We ran PBE0 on triclinic PbZr15O32 (space group P1) and found that its enthalpy of formation is -3.43 eV/atom.